Simulation summary

optB88-vdW predicts that TiTeSe4 (C2/m) has a volume per atom of 25.9 A^3/atom.
HSE06+BSE gives SrLa2TiO6 (C2/m) (remark: doubtful) an electron–hole binding energy of the lowest direct excitonic state of 0.759 eV, a spectral position of the lowest-energy bright exciton of 4.393 eV and a n(589 nm) with excitonic effects of 2.235.
HSEsol gives zinc-blende InP a theoretical electronic band gap of 1.26 eV. As measured, it has a band gap of 1.35 eV (sphalerite, at Γ).
DFT-PBEsol gives Mg2Pb3S4Se (R3m) a ΔEf of -0.71 eV per atom.
HSE12 predicts that XA-type Mn2FeAl (cell parameters taken from Mn2FeGa) (remark: doubtful; without LO-TO splitting) has a highest phonon wavenumber at q = 0 (without LO–TO splitting) of 275 cm-1.
r2SCAN+D3(BJ) predicts that CsRbHgGeSe4 (I-4) has an effective mass of electrons of 0.36 m_0.
rMS-RPBEl predicts that CdIn2GeO6 (R3) (remark: doubtful) has an orientationally averaged effective hole mass (harmonic average) of 2.067 m_0.
DFT-r2SCAN gives Si5C2Ge3 (R3m) (under 2 GPa pressure) a D(E) averaged from about 0.2 eV below to about 0.2 eV above EF of 0.115 states/eV per atom.
DFT-PBEsol gives In4B3Sb3As4 (R3m) a theoretical electronic band gap of 0.00 eV.
DFT-PBEsol predicts that MgZn2CdTe2Se2 (Pm) has an effective mass of electrons of 0.10 m_0.
DFT (LDA) predicts that CoPtH6 (R-3) has a theoretical electronic band gap of 0.00 eV.
PET-OMat-S (machine-learned potential) predicts that IrPd2Al4 (Cmmm) has a volume per atom of 15.6 A^3/atom.
HISS gives Pd2In3 (P-3m1) (+2% uniaxial deformation along [11-20], cell otherwise fixed) a min. optical phonon freq. at Γ (imag. as negative) of 86.16 cm-1.
SevenNet-l3i5 (machine-learned potential) predicts that Ir2Rh (Immm) (remark: without LO-TO splitting) has a highest phonon wavenumber at q = 0 (without LO–TO splitting) of 171 cm-1.
DFT-HSE06 predicts that MgCdO2 (R3m) has a theoretical direct band gap of 2.156 eV.
DFT-PBEsol gives Mg2Sc6O (Fm-3m) (remark: without LO-TO splitting) a highest phonon wavenumber at q = 0 (without LO–TO splitting) of 380 cm-1.